Computed values

r2SCAN+U gives Fe8O9 (P-1, triclinic) a bulk modulus B of 157 GPa.